Within DFT-r2SCAN, the barium monoxide(116) surface [I4_1md, #109] is found to have a surface energy of 0.61 J/m².
Within DFT-r2SCAN, the calcium scandate(101) surface [Pnma, #62] is found to have a surface energy of 1.50 J/m².